## Rb2MgZn2Se4 (No. 12)
HISS results
theoretical direct gap E_g,dir: 3.355 eV